r2SCAN+rVV10 predicts that AgAu4Sb3Sr2 (space group No. 115) has a density of states at the Fermi level with spin-orbit coupling of 0.33 per eV per atom.